Relaxed structures from a DFT study of the reaction La-O-H* + ZrCl4 → La-O-ZrCl3* + HCl (next cycle's ligand exchange; following O-H* + LaCp3 → O-La(C5H5)2* + CpH and then O-La(C5H5)2* + H2O → O-La(C5H5)(OH)* + CpH and then O-La(C5H5)(OH)* + H2O → O-La(OH)2* + CpH; the grafted La is bonded to two O and two OH of the surface) on α-cristobalite SiO2(101) with 4.9 single silanols per nm²

They can include metastable forms, forms that only their symmetry keeps from distorting, and reference structures, such as a clean host or a free molecule. Many lattices were held, and may come from another functional. Learned potentials proposed many of the starting structures, and made any amorphous part.

A slab (4 Cl, 17 H, 1 La, 66 O, 32 Si and 1 Zr atoms), relaxed in r2SCAN+rVV10 with the first 40 atoms held:
121
Lattice="12.8567 0 0 -2.0524 12.6918 0 0 0 25" pbc="T T F"
H 7.08 2.814 6
H 3.353 5.987 6
H -0.375 9.16 6
H 8.755 12.333 6
H 1.73 0.184 6.474
H 10.859 3.357 6.474
H 7.132 6.53 6.474
H 3.405 9.703 6.474
O 5.86 1.102 7.332
O 2.133 4.275 7.332
O 11.262 7.448 7.332
O 7.535 10.621 7.332
Si 6.589 2.542 7.355
Si 2.862 5.715 7.355
Si -0.866 8.888 7.355
Si 8.264 12.061 7.355
Si 2.254 0.294 7.843
O 9.266 0.518 7.774
Si 11.383 3.467 7.843
O 5.539 3.691 7.774
Si 7.656 6.64 7.843
O 1.812 6.864 7.774
Si 3.929 9.813 7.843
O 10.942 10.037 7.774
O 0 2.816 7.898
O 9.129 5.989 7.898
O 5.402 9.162 7.898
O 1.675 12.335 7.898
Si 5.232 0.017 8.345
O 2.383 1.84 8.29
Si 1.505 3.19 8.345
O 11.512 5.013 8.29
Si 10.634 6.363 8.345
O 7.785 8.186 8.29
Si 6.907 9.536 8.345
O 4.058 11.358 8.29
O 7.806 2.577 8.414
O 4.078 5.75 8.414
O 0.351 8.923 8.414
O 9.48 12.096 8.414
Si 9.109 1.723 8.847
Si 1.651 8.063 8.849
Si 10.776 11.237 8.849
O 10.41 2.676 8.866
Si 5.376 4.892 8.85
O 6.679 5.848 8.865
O 2.951 9.026 8.867
O -0.771 12.186 8.868
O 5.301 0.618 9.844
O 1.512 3.811 9.837
O 10.681 7.028 9.812
O 6.892 10.183 9.832
O 8.926 1.154 10.348
O 5.175 4.296 10.337
O 1.47 7.463 10.334
O 10.537 10.65 10.334
O 9.226 5.342 11.164
Si 4.555 0.439 11.254
O 0.107 2.156 11.31
Si 0.885 3.581 11.31
Si 10.018 6.756 11.253
O 5.469 8.531 11.285
Si 6.267 9.933 11.297
O 1.695 11.728 11.259
O 3.612 1.704 11.521
O 8.987 7.955 11.593
O -0.131 4.79 11.654
O 5.257 11.148 11.693
Si 9.434 1.4 11.866
Si 5.685 4.516 11.857
Si 1.961 7.688 11.861
Si 11.042 10.837 11.858
O -0.347 10.172 12.02
O 10.873 0.731 12.123
O 7.157 3.873 12.061
O 3.427 7.069 12.107
O 9.556 2.961 12.239
O 5.829 6.084 12.204
O 2.077 9.272 12.183
O -1.66 12.394 12.244
Si 8.691 4.327 12.306
Si 1.177 10.598 12.294
Si 12.426 1.088 12.41
O 2.06 3.597 12.42
O 11.167 6.752 12.384
Si 4.97 7.441 12.389
O 7.447 9.949 12.4
O 5.673 0.391 12.462
O 8.332 0.665 12.809
Si 3.382 2.731 12.784
Si -0.346 5.934 12.793
O 0.905 6.96 12.831
Si 8.754 9.059 12.754
O 10.025 10.06 12.843
Si 5.044 12.337 12.752
O 4.661 3.759 12.855
O 8.941 5.133 13.691
O 1.38 11.279 13.768
O 12.571 1.679 13.909
O 5.156 8.038 13.882
O 3.257 1.91 14.134
H 0.603 1.855 14.244
O 8.413 8.337 14.168
O -0.472 5.32 14.279
H 8.827 7.481 14.334
H 6.047 8.022 14.257
O 4.726 11.83 14.286
H 11.635 4.746 14.468
H 8.424 4.928 14.488
H 0.946 10.984 14.594
H 5.451 11.616 14.884
H 5.342 3.331 15.023
La 4.588 0.41 15.195
O 5.688 2.619 15.582
Cl 9.368 2.488 15.88
Cl 7.098 5.238 16.159
O 1.178 11.862 16.339
Zr 7.253 2.902 16.838
H 0.696 11.57 17.115
Cl 6.741 0.462 17.265
Cl 7.157 3.372 19.136

A slab (3 Cl, 16 H, 1 La, 66 O, 32 Si and 1 Zr atoms), relaxed in r2SCAN+rVV10 with the first 40 atoms held:
119
Lattice="12.8567 0 0 -2.0524 12.6918 0 0 0 25" pbc="T T F"
H 7.08 2.814 6
H 3.353 5.987 6
H -0.375 9.16 6
H 8.755 12.333 6
H 1.73 0.184 6.474
H 10.859 3.357 6.474
H 7.132 6.53 6.474
H 3.405 9.703 6.474
O 5.86 1.102 7.332
O 2.133 4.275 7.332
O 11.262 7.448 7.332
O 7.535 10.621 7.332
Si 6.589 2.542 7.355
Si 2.862 5.715 7.355
Si -0.866 8.888 7.355
Si 8.264 12.061 7.355
Si 2.254 0.294 7.843
O 9.266 0.518 7.774
Si 11.383 3.467 7.843
O 5.539 3.691 7.774
Si 7.656 6.64 7.843
O 1.812 6.864 7.774
Si 3.929 9.813 7.843
O 10.942 10.037 7.774
O 0 2.816 7.898
O 9.129 5.989 7.898
O 5.402 9.162 7.898
O 1.675 12.335 7.898
Si 5.232 0.017 8.345
O 2.383 1.84 8.29
Si 1.505 3.19 8.345
O 11.512 5.013 8.29
Si 10.634 6.363 8.345
O 7.785 8.186 8.29
Si 6.907 9.536 8.345
O 4.058 11.358 8.29
O 7.806 2.577 8.414
O 4.078 5.75 8.414
O 0.351 8.923 8.414
O 9.48 12.096 8.414
Si 9.109 1.72 8.842
Si 5.376 4.894 8.844
Si 10.782 11.239 8.848
O 10.404 2.683 8.866
O 6.684 5.845 8.867
Si 1.649 8.065 8.855
O 2.955 9.018 8.867
O -0.773 12.194 8.864
O 5.291 0.644 9.831
O 1.55 3.836 9.825
O 6.924 10.186 9.828
O 10.6 6.93 9.859
O 8.944 1.105 10.324
O 5.158 4.307 10.325
O 10.604 10.648 10.339
O 1.423 7.513 10.355
O 0.054 2.202 11.205
Si 4.593 0.429 11.264
Si 0.884 3.593 11.272
O 5.513 8.514 11.252
Si 6.298 9.923 11.289
O 1.781 11.69 11.254
Si 10.03 6.811 11.362
O 3.604 1.654 11.571
O -0.112 4.823 11.605
O 9.216 5.425 11.582
O 9.054 8.057 11.659
O 5.24 11.098 11.668
Si 9.465 1.324 11.839
Si 5.645 4.518 11.85
Si -1.72 10.899 11.848
Si 1.976 7.687 11.87
O 7.112 3.85 12.025
O 3.448 7.045 11.981
O 10.93 0.714 12.098
O -0.272 10.224 12.078
O 9.551 2.901 12.182
O 5.833 6.079 12.22
O -1.552 12.473 12.159
Si 12.474 1.122 12.334
Si 4.973 7.439 12.34
O 2.102 9.248 12.289
O 5.757 0.425 12.421
O 2.005 3.54 12.433
Si 8.623 4.191 12.42
O 11.265 6.871 12.401
O 7.461 9.973 12.407
Si 1.266 10.628 12.37
Si 5.077 12.29 12.738
O 8.416 0.549 12.786
Si 3.363 2.719 12.801
O 4.59 3.791 12.81
Si -0.322 5.936 12.766
Si 8.819 9.189 12.801
O 10.075 10.209 12.85
O 0.979 6.894 12.867
O -0.163 1.757 13.816
O 5.131 8.139 13.796
O 1.516 11.394 13.777
O 8.62 4.492 14.062
H 0.736 1.696 14.17
O 3.266 1.942 14.183
O -0.715 5.226 14.174
O 8.589 8.538 14.265
O 4.777 11.723 14.253
H -0.3 4.385 14.393
H 4.874 10.776 14.42
H 9.497 4.627 14.459
H 5.449 7.564 14.509
O 6.709 2.135 14.605
H 1.531 11.057 14.719
H 9.356 8.413 14.829
La 4.891 0.678 15.143
Cl 5.949 5.537 15.612
Zr 7.222 3.478 15.727
O 2.074 11.576 16.238
Cl 9.369 3.21 16.769
H 1.99 11.016 17.011
Cl 5.748 2.419 17.442

A slab (3 Cl, 16 H, 1 La, 66 O, 32 Si and 1 Zr atoms), relaxed in r2SCAN+rVV10 with the first 40 atoms held:
119
Lattice="12.8567 0 0 -2.0524 12.6918 0 0 0 25" pbc="T T F"
H 7.08 2.814 6
H 3.353 5.987 6
H -0.375 9.16 6
H 8.755 12.333 6
H 1.73 0.184 6.474
H 10.859 3.357 6.474
H 7.132 6.53 6.474
H 3.405 9.703 6.474
O 5.86 1.102 7.332
O 2.133 4.275 7.332
O 11.262 7.448 7.332
O 7.535 10.621 7.332
Si 6.589 2.542 7.355
Si 2.862 5.715 7.355
Si -0.866 8.888 7.355
Si 8.264 12.061 7.355
Si 2.254 0.294 7.843
O 9.266 0.518 7.774
Si 11.383 3.467 7.843
O 5.539 3.691 7.774
Si 7.656 6.64 7.843
O 1.812 6.864 7.774
Si 3.929 9.813 7.843
O 10.942 10.037 7.774
O 0 2.816 7.898
O 9.129 5.989 7.898
O 5.402 9.162 7.898
O 1.675 12.335 7.898
Si 5.232 0.017 8.345
O 2.383 1.84 8.29
Si 1.505 3.19 8.345
O 11.512 5.013 8.29
Si 10.634 6.363 8.345
O 7.785 8.186 8.29
Si 6.907 9.536 8.345
O 4.058 11.358 8.29
O 7.806 2.577 8.414
O 4.078 5.75 8.414
O 0.351 8.923 8.414
O 9.48 12.096 8.414
Si 5.374 4.893 8.844
Si 9.108 1.723 8.851
O 10.411 2.675 8.866
O 6.679 5.846 8.864
Si 1.652 8.064 8.851
O 2.951 9.026 8.866
Si 10.777 11.237 8.853
O -0.77 12.186 8.868
O 5.28 0.618 9.846
O 1.537 3.814 9.835
O 10.678 6.999 9.825
O 6.91 10.177 9.829
O 5.138 4.291 10.316
O 1.468 7.473 10.34
O 10.546 10.667 10.348
O 8.926 1.173 10.362
O 0.107 2.13 11.241
O 9.173 5.362 11.215
Si 4.554 0.432 11.266
Si 0.888 3.555 11.289
Si 10.014 6.747 11.272
O 5.452 8.534 11.268
Si 6.263 9.929 11.284
O 1.705 11.713 11.285
O 3.595 1.678 11.564
O -0.145 4.751 11.625
O 9.008 7.97 11.593
O 5.261 11.161 11.636
Si 5.659 4.515 11.828
Si 9.418 1.411 11.887
Si 1.946 7.675 11.875
Si 11.034 10.847 11.88
O 7.124 3.847 11.986
O 10.87 0.767 12.145
O 3.417 7.067 12.117
O -0.354 10.191 12.057
O 5.827 6.086 12.163
O 2.049 9.254 12.232
O 9.519 2.968 12.297
Si 8.629 4.322 12.329
Si 1.177 10.598 12.33
O -1.675 12.405 12.281
Si 12.429 1.111 12.387
O 2.025 3.555 12.436
O 11.163 6.715 12.404
Si 4.966 7.437 12.374
O 7.43 9.939 12.401
O 5.691 0.398 12.457
Si 5.048 12.308 12.738
O 8.335 0.643 12.828
Si 3.38 2.737 12.808
O 4.629 3.783 12.822
Si -0.353 5.876 12.781
O 0.883 6.923 12.822
Si 8.744 9.061 12.761
O 10.004 10.075 12.856
O -0.226 1.799 13.848
O 8.744 5.097 13.754
O 1.397 11.302 13.795
O 5.172 8.031 13.866
H 0.677 1.823 14.195
O 3.295 1.95 14.185
O -0.505 5.203 14.241
H 6.079 8.1 14.192
O 8.402 8.308 14.159
O 4.718 11.726 14.233
H -0.646 4.251 14.293
H 8.726 7.402 14.259
H 8.959 4.561 14.533
H 1.121 10.898 14.636
H 5.464 11.52 14.83
La 4.714 0.469 15.162
Cl 9.737 3.002 15.94
O 6.617 1.433 16.144
Cl 7.043 11.814 16.302
O 1.601 11.808 16.469
Zr 8.295 1.322 16.867
H 1.266 11.39 17.264
Cl 8.098 1.554 19.202

A slab (3 Cl, 16 H, 1 La, 66 O, 32 Si and 1 Zr atoms), relaxed in r2SCAN+rVV10 with the first 40 atoms held:
119
Lattice="12.8567 0 0 -2.0524 12.6918 0 0 0 25" pbc="T T F"
H 7.08 2.814 6
H 3.353 5.987 6
H -0.375 9.16 6
H 8.755 12.333 6
H 1.73 0.184 6.474
H 10.859 3.357 6.474
H 7.132 6.53 6.474
H 3.405 9.703 6.474
O 5.86 1.102 7.332
O 2.133 4.275 7.332
O 11.262 7.448 7.332
O 7.535 10.621 7.332
Si 6.589 2.542 7.355
Si 2.862 5.715 7.355
Si -0.866 8.888 7.355
Si 8.264 12.061 7.355
Si 2.254 0.294 7.843
O 9.266 0.518 7.774
Si 11.383 3.467 7.843
O 5.539 3.691 7.774
Si 7.656 6.64 7.843
O 1.812 6.864 7.774
Si 3.929 9.813 7.843
O 10.942 10.037 7.774
O 0 2.816 7.898
O 9.129 5.989 7.898
O 5.402 9.162 7.898
O 1.675 12.335 7.898
Si 5.232 0.017 8.345
O 2.383 1.84 8.29
Si 1.505 3.19 8.345
O 11.512 5.013 8.29
Si 10.634 6.363 8.345
O 7.785 8.186 8.29
Si 6.907 9.536 8.345
O 4.058 11.358 8.29
O 7.806 2.577 8.414
O 4.078 5.75 8.414
O 0.351 8.923 8.414
O 9.48 12.096 8.414
Si 9.108 1.72 8.84
Si 5.377 4.894 8.843
O 10.404 2.682 8.866
O 6.683 5.847 8.868
Si 1.649 8.066 8.855
O 2.956 9.017 8.868
Si 10.782 11.239 8.852
O -0.772 12.194 8.865
O 5.289 0.641 9.833
O 1.554 3.834 9.825
O 6.918 10.187 9.827
O 10.601 6.946 9.85
O 8.936 1.102 10.32
O 5.164 4.301 10.323
O 10.607 10.655 10.347
O 1.425 7.514 10.357
O 0.067 2.189 11.203
Si 4.592 0.429 11.267
Si 0.887 3.586 11.272
O 5.509 8.528 11.272
Si 6.3 9.935 11.293
O 1.784 11.688 11.266
Si 10.029 6.818 11.352
O 9.217 5.426 11.549
O 3.605 1.657 11.573
O -0.115 4.812 11.6
O 9.038 8.051 11.654
O 5.241 11.109 11.674
Si 9.465 1.327 11.83
Si 5.649 4.517 11.846
Si 1.965 7.682 11.876
Si -1.727 10.891 11.865
O 7.118 3.857 12.033
O 3.44 7.04 11.995
O 10.927 0.711 12.08
O -0.272 10.23 12.091
O 9.558 2.904 12.165
O 5.831 6.082 12.21
O -1.564 12.465 12.19
Si 12.468 1.12 12.336
Si 4.966 7.438 12.336
O 2.095 9.241 12.302
O 5.76 0.437 12.422
O 2.007 3.541 12.434
Si 8.637 4.198 12.402
O 11.265 6.867 12.383
O 7.465 9.984 12.406
Si 1.266 10.628 12.384
Si 5.08 12.304 12.74
O 8.418 0.563 12.787
Si 3.366 2.723 12.803
O 4.592 3.797 12.811
Si -0.334 5.925 12.761
Si 8.815 9.176 12.81
O 0.973 6.878 12.869
O 10.07 10.189 12.856
O -0.196 1.777 13.812
O 5.152 8.123 13.804
O 1.531 11.395 13.788
O 8.66 4.521 14.04
H 0.687 1.698 14.197
O 3.28 1.95 14.188
O -0.741 5.203 14.158
O 8.683 8.522 14.281
O 4.791 11.754 14.263
H -0.35 4.344 14.357
H 9.539 4.714 14.41
H 4.827 10.804 14.433
H 5.184 7.503 14.548
H 7.87 8.056 14.501
O 6.726 2.177 14.593
H 1.591 11.049 14.723
La 4.917 0.708 15.151
Cl 6.11 5.658 15.629
Zr 7.276 3.508 15.709
O 2.192 11.571 16.237
Cl 9.4 3.101 16.728
H 2.122 10.996 17.001
Cl 5.744 2.521 17.413

A slab (3 Cl, 16 H, 1 La, 66 O, 32 Si and 1 Zr atoms), relaxed in r2SCAN+rVV10 with the first 40 atoms held:
119
Lattice="12.8567 0 0 -2.0524 12.6918 0 0 0 25" pbc="T T F"
H 7.08 2.814 6
H 3.353 5.987 6
H -0.375 9.16 6
H 8.755 12.333 6
H 1.73 0.184 6.474
H 10.859 3.357 6.474
H 7.132 6.53 6.474
H 3.405 9.703 6.474
O 5.86 1.102 7.332
O 2.133 4.275 7.332
O 11.262 7.448 7.332
O 7.535 10.621 7.332
Si 6.589 2.542 7.355
Si 2.862 5.715 7.355
Si -0.866 8.888 7.355
Si 8.264 12.061 7.355
Si 2.254 0.294 7.843
O 9.266 0.518 7.774
Si 11.383 3.467 7.843
O 5.539 3.691 7.774
Si 7.656 6.64 7.843
O 1.812 6.864 7.774
Si 3.929 9.813 7.843
O 10.942 10.037 7.774
O 0 2.816 7.898
O 9.129 5.989 7.898
O 5.402 9.162 7.898
O 1.675 12.335 7.898
Si 5.232 0.017 8.345
O 2.383 1.84 8.29
Si 1.505 3.19 8.345
O 11.512 5.013 8.29
Si 10.634 6.363 8.345
O 7.785 8.186 8.29
Si 6.907 9.536 8.345
O 4.058 11.358 8.29
O 7.806 2.577 8.414
O 4.078 5.75 8.414
O 0.351 8.923 8.414
O 9.48 12.096 8.414
Si 5.375 4.893 8.843
Si 9.108 1.724 8.85
O 10.41 2.675 8.866
O 6.679 5.846 8.864
Si 1.652 8.063 8.851
O 2.951 9.026 8.866
Si 10.777 11.237 8.853
O -0.771 12.186 8.867
O 5.285 0.622 9.845
O 1.532 3.809 9.838
O 10.677 6.997 9.826
O 6.91 10.178 9.83
O 5.143 4.288 10.314
O 1.471 7.469 10.339
O 10.543 10.666 10.346
O 8.922 1.173 10.36
O 9.177 5.361 11.222
Si 4.551 0.429 11.261
O 0.094 2.135 11.253
Si 0.886 3.554 11.296
Si 10.016 6.747 11.274
O 5.457 8.533 11.268
Si 6.265 9.928 11.285
O 1.703 11.711 11.262
O 3.595 1.675 11.563
O -0.138 4.759 11.635
O 9.009 7.97 11.594
O 5.262 11.158 11.642
Si 5.663 4.513 11.827
Si 9.415 1.406 11.885
Si 1.952 7.68 11.872
Si 11.037 10.847 11.877
O 7.126 3.842 11.99
O -0.353 10.188 12.049
O 10.863 0.753 12.139
O 3.422 7.068 12.119
O 5.832 6.083 12.159
O 2.057 9.26 12.219
O 9.524 2.963 12.294
Si 8.633 4.316 12.33
Si 1.178 10.6 12.318
O -1.675 12.405 12.276
Si 12.419 1.106 12.391
O 2.024 3.544 12.442
O 11.165 6.717 12.405
Si 4.971 7.435 12.373
O 7.433 9.94 12.402
O 5.683 0.39 12.458
Si 5.043 12.307 12.74
O 8.326 0.647 12.826
Si 3.385 2.734 12.807
O 4.629 3.785 12.819
Si -0.344 5.889 12.786
O 0.888 6.938 12.825
Si 8.749 9.063 12.761
O 10.008 10.076 12.857
O 8.754 5.087 13.757
O 1.398 11.311 13.774
O -0.26 1.778 13.86
O 5.183 8.024 13.866
H 0.639 1.851 14.205
O 3.316 1.949 14.187
H 6.092 8.09 14.189
O 8.407 8.31 14.16
O 4.719 11.733 14.24
H 12.08 4.319 14.32
O -0.467 5.229 14.254
H 8.741 7.409 14.264
H 8.885 4.54 14.547
H 1.103 10.958 14.639
H 5.466 11.52 14.833
La 4.694 0.445 15.166
Cl 9.64 2.985 15.979
O 6.57 1.352 16.254
Cl 7.046 11.781 16.308
O 1.49 11.745 16.376
Zr 8.267 1.26 16.932
H 1.142 11.334 17.169
Cl 8.138 1.449 19.276
